DFT results

ferroelectric lithium tantalate (R3c), Ca dopant on a Ta site
functional: r2SCAN meta-GGA
remark: this charge state isn't settled
distance from the Ca atom to its nearest neighbour, O (charge +3): 2.15 Å
displacement of the Ca atom from the lattice site (charge +3): 0.22 Å

tausonite (strontium titanate), Ca dopant on a Ti site
functional: HSE06 hybrid DFT
distance from the Ca atom to its nearest neighbour, O (charge 0): 2.14 Å
displacement of the Ca atom from the lattice site (charge 0): 0.19 Å
distance from the Ca atom to its nearest neighbour, O (charge -2): 2.16 Å
displacement of the Ca atom from the lattice site (charge -2): 0.00 Å

HZO (HfZrO4) (P-1), Ca dopant on a Zr site, atomically ordered alloy
functional: r2SCAN meta-GGA
distance from the Ca atom to its nearest neighbour, O (charge 0): 2.20 Å
displacement of the Ca atom from the lattice site (charge 0): 0.19 Å
distance from the Ca atom to its nearest neighbour, O (charge -1): 2.20 Å
displacement of the Ca atom from the lattice site (charge -1): 0.12 Å

anatase TiO2 (I41/amd), Ca on Ti's site
functional: DD-RSH-CAM
remark: this charge state isn't settled
distance from the Ca atom to its nearest neighbour, O (charge +2): 2.12 Å
displacement of the Ca atom from the lattice site (charge +2): 0.04 Å